Q: What does r2SCAN meta-GGA give for a Zn atom (neighbours O at 1.96, 2.03 and 2.08 Å; H at 1.68 Å; nearest metal Zn at 2.81 Å; 1.68 Å from the defect) at an O vacancy holding two H (charge +2; as one H on metal and a hydroxyl; the missing O was bonded to 4 Zn; nearest metals Zn at 2.1 Å, Zn at 2.2 Å, Zn at 2.3 Å, Zn at 2.8 Å and Zn at 3.7 Å) in amorphous Ga-Zn oxide (Ga:Zn = 1:5) (remark: such values missed their lab check; a learned potential made the glass; the sign means little, as η is near 1)?
A: The zinc-67 quadrupolar coupling C_Q is -13.1 MHz and the ηQ is 0.92.

Q: What does r2SCAN meta-GGA give for a Zn atom (bonded to 4 O; 2.22 Å from the defect) at interstitial H (charge -1; as a hydroxyl; nearest metals Zn at 2.2 Å, Zn at 2.3 Å, Ga at 2.4 Å, In at 2.7 Å and In at 3.0 Å) in non-crystalline InGaZnO4 (remark: such values missed their lab check; a learned potential made the glass; it may ionize in a larger cell; metals trap two of the electrons, and in HSE06 such forms are almost never as stable as charge +1; includes a lasting rearrangement of the glass)?
A: The zinc-67 quadrupolar coupling C_Q is 18.8 MHz and the ηQ is 0.52.

Task: estimate the r2SCAN meta-GGA result for a Zn atom (bonded to 3 O; 2.58 Å from the defect) at interstitial H (charge -1; as a hydroxyl; nearest metals Zn at 2.6 Å, Zn at 2.6 Å, Zn at 2.6 Å, Zn at 2.7 Å and Zn at 2.7 Å) in Ga-Zn-O in the amorphous phase (Ga:Zn at. ratio 2:1) (remark: such values missed their lab check; a learned potential made the glass; metals trap two of the electrons, and in HSE06 such forms are almost never as stable as charge +1; includes a lasting rearrangement of the glass).
Answer: zinc-67 quadrupolar coupling C_Q -21.2 MHz and ηQ 0.40

Q: What does LAK on r²SCAN geometries give for a Zn atom (bonded to 5 O; 3.11 Å from the defect) at interstitial H (charge +1; as a hydroxyl; nearest metals Zn at 2.3 Å, Zn at 2.6 Å, In at 2.6 Å, In at 2.6 Å and Ga at 2.8 Å) in non-crystalline In–Ga–Zn oxide with [In]:[Ga]:[Zn] = 5:1:3 (remark: such values missed their lab check; a learned potential made the glass)?
A: The zinc-67 quadrupolar coupling C_Q is 18.0 MHz.

Q: What does HSE06 on r²SCAN geometries give for a Zn atom (bonded to 5 O; 2.81 Å from the defect) at interstitial H (charge +1; as a hydroxyl; nearest metals In at 2.4 Å, In at 2.8 Å, Zn at 2.8 Å, In at 2.8 Å and In at 2.9 Å) in non-crystalline In–Ga–Zn oxide with [In]:[Ga]:[Zn] = 3:1:1 (remark: such values missed their lab check; a learned potential made the glass)?
A: The zinc-67 quadrupolar coupling C_Q is 25.5 MHz.

Q: What does LAK on r²SCAN geometries give for a Zn atom (neighbours O at 1.88, 1.99, 2.03 and 2.08 Å; nearest metal Zn at 2.94 Å; 3.68 Å from the defect) at an O vacancy (charge +2; the missing O was bonded to 4 In; nearest metals In at 2.2 Å, In at 2.5 Å, In at 2.6 Å, In at 2.6 Å and Zn at 2.9 Å) in In-Zn-O in the amorphous phase (In:Zn at. ratio 1:3) (remark: such values missed their lab check; a learned potential made the glass)?
A: The zinc-67 quadrupolar coupling C_Q is -23.3 MHz and the ηQ is 0.27.

Task: estimate the HSE06 on r²SCAN geometries result for a Zn atom (bonded to 4 O; 3.94 Å from the defect) at interstitial H (charge -1; as a hydroxyl; nearest metals Zn at 2.3 Å, Zn at 2.4 Å, Ga at 2.6 Å, Ga at 2.6 Å and Ga at 2.9 Å) in amorphous Ga-Zn oxide (Ga:Zn = 1:2) (remark: such values missed their lab check; a learned potential made the glass; metals trap two of the electrons, and in HSE06 such forms are almost never as stable as charge +1).
Answer: zinc-67 quadrupolar coupling C_Q 31.2 MHz

Task: estimate the LAK on r²SCAN geometries result for a Zn atom (bonded to 4 O at 1.91 to 2.09 Å) in non-crystalline In–Ga–Zn oxide with [In]:[Ga]:[Zn] = 1:1:2 (defect-free, melt-quenched sample 5) (remark: such values missed their lab check; a learned potential made the glass).
Answer: zinc-67 quadrupolar coupling C_Q -22.1 MHz

Task: estimate the HSE06 on r²SCAN geometries result for a Zn atom (bonded to 4 O; 3.96 Å from the defect) at an O vacancy holding two H (charge +2; as one H on metal and a hydroxyl; the missing O was bonded to 1 In and 3 Zn; nearest metals Zn at 1.9 Å, Zn at 2.2 Å, In at 2.3 Å, Zn at 2.8 Å and Zn at 3.1 Å) in In-Zn-O in the amorphous phase (In:Zn at. ratio 1:5) (remark: such values missed their lab check; a learned potential made the glass).
Answer: zinc-67 quadrupolar coupling C_Q 23.7 MHz

Q: What does r2SCAN meta-GGA give for a Zn atom (neighbours O at 1.88, 1.98 and 2.01 Å; H at 1.61 Å; nearest metal Zn at 3.15 Å; 1.61 Å from the defect) at an O vacancy holding one H (charge +1; as H on metal; the missing O was bonded to 1 Ga and 3 Zn; nearest metals Zn at 1.7 Å, Zn at 1.8 Å, Zn at 2.6 Å, Ga at 3.2 Å and Ga at 3.2 Å) in amorphous Ga-Zn oxide (Ga:Zn = 1:1) (remark: such values missed their lab check; a learned potential made the glass; includes a lasting rearrangement of the glass)?
A: The zinc-67 quadrupolar coupling C_Q is 22.8 MHz and the ηQ is 0.42.

Task: estimate the r2SCAN meta-GGA result for a Zn atom (bonded to 4 O; 2.95 Å from the defect) at an O vacancy holding one H (charge +1; as H on metal; the missing O was bonded to 1 In, 1 Ga and 1 Zn; nearest metals In at 1.8 Å, Zn at 2.5 Å, Ga at 2.6 Å, In at 3.2 Å and Zn at 3.4 Å) in non-crystalline In–Ga–Zn oxide with [In]:[Ga]:[Zn] = 1:1:4 (remark: such values missed their lab check; a learned potential made the glass).
Answer: zinc-67 quadrupolar coupling C_Q 26.0 MHz and ηQ 0.23

Task: estimate the LAK on r²SCAN geometries result for a Zn atom (bonded to 4 O at 1.91 to 1.98 Å) in In-Zn-O in the amorphous phase (In:Zn at. ratio 2:1) (defect-free, melt-quenched sample 2) (remark: such values missed their lab check; a learned potential made the glass).
Answer: zinc-67 quadrupolar coupling C_Q 13.2 MHz

Q: What does HSE06 on r²SCAN geometries give for a Zn atom (bonded to 5 O; to 4 O without the defect; 3.57 Å from the defect) at an O vacancy (charge +2; the missing O was bonded to 2 In, 1 Ga and 1 Zn; nearest metals In at 2.2 Å, Ga at 2.3 Å, In at 2.3 Å, Zn at 2.9 Å and Zn at 3.4 Å) in non-crystalline In–Ga–Zn oxide with [In]:[Ga]:[Zn] = 2:1:3 (remark: such values missed their lab check; a learned potential made the glass; includes a lasting rearrangement of the glass)?
A: The zinc-67 quadrupolar coupling C_Q is -34.0 MHz.

Task: estimate the LAK on r²SCAN geometries result for a Zn atom (bonded to 4 O; 3.96 Å from the defect) at an O vacancy holding one H (charge -1; as H on metal; the missing O was bonded to 1 In, 1 Ga and 1 Zn; nearest metals Zn at 1.8 Å, In at 1.8 Å, In at 2.8 Å, In at 2.9 Å and Ga at 3.1 Å) in non-crystalline In–Ga–Zn oxide with [In]:[Ga]:[Zn] = 4:2:3 (remark: such values missed their lab check; a learned potential made the glass; metals trap two of the electrons, and in HSE06 such forms are almost never as stable as charge +1).
Answer: zinc-67 quadrupolar coupling C_Q 16.2 MHz

Q: What does LAK on r²SCAN geometries give for a Zn atom (bonded to 3 O and 1 H; to 4 O without the defect; 1.65 Å from the defect) at an O vacancy holding one H (charge -1; as H on metal; the missing O was bonded to 1 Ga and 2 Zn; nearest metals Ga at 1.5 Å, Zn at 1.7 Å, Zn at 1.8 Å, Zn at 2.7 Å and Ga at 3.3 Å) in non-crystalline In–Ga–Zn oxide with [In]:[Ga]:[Zn] = 1:3:6 (remark: such values missed their lab check; a learned potential made the glass; metals trap two of the electrons, and in HSE06 such forms are almost never as stable as charge +1)?
A: The zinc-67 quadrupolar coupling C_Q is 19.1 MHz.

Q: What does HSE06 on r²SCAN geometries give for a Zn atom (bonded to 5 O and 1 H; to 5 O without the defect; 1.81 Å from the defect) at interstitial H (charge -1; as H on metal; nearest metals Zn at 1.7 Å, Zn at 1.8 Å, In at 2.1 Å, In at 3.1 Å and In at 3.3 Å) in non-crystalline In–Ga–Zn oxide with [In]:[Ga]:[Zn] = 2:1:1 (remark: such values missed their lab check; a learned potential made the glass; usually not the lowest form at this charge)?
A: The zinc-67 quadrupolar coupling C_Q is -10.5 MHz.

Q: What does r²SCAN with semicore states give for a Zn atom (bonded to 4 O at 1.92 to 2.06 Å) in non-crystalline In–Ga–Zn oxide with [In]:[Ga]:[Zn] = 1:2:1 (defect-free, melt-quenched sample 1) (remark: such values missed their lab check; a learned potential made the glass; the sign means little, as η is near 1)?
A: The zinc-67 quadrupolar coupling C_Q is 19.7 MHz.

Task: estimate the LAK on r²SCAN geometries result for a Zn atom (bonded to 4 O at 1.92 to 2.29 Å) in amorphous In-Ga-Zn oxide (In:Ga:Zn = 1:4:1) (defect-free, quenched sample 1) (remark: such values missed their lab check; a learned potential made the glass).
Answer: zinc-67 quadrupolar coupling C_Q 34.0 MHz

Task: estimate the r²SCAN with semicore states result for a Zn atom (bonded to 4 O at 1.87 to 2.05 Å) in non-crystalline In–Ga–Zn oxide with [In]:[Ga]:[Zn] = 3:1:2 (defect-free, melt-quenched sample 5) (remark: such values missed their lab check; a learned potential made the glass).
Answer: zinc-67 quadrupolar coupling C_Q -28.3 MHz

Q: What does LAK on r²SCAN geometries give for a Zn atom (bonded to 4 O; 3.52 Å from the defect) at an O vacancy holding one H (charge -1; as H on metal; the missing O was bonded to 3 In and 1 Zn; nearest metals In at 1.7 Å, In at 2.3 Å, In at 2.5 Å, In at 2.5 Å and Zn at 3.5 Å) in amorphous In-Zn oxide (In:Zn = 1:1) (remark: such values missed their lab check; a learned potential made the glass; it may ionize in a larger cell; metals trap two of the electrons, and in HSE06 such forms are almost never as stable as charge +1)?
A: The zinc-67 quadrupolar coupling C_Q is 25.1 MHz.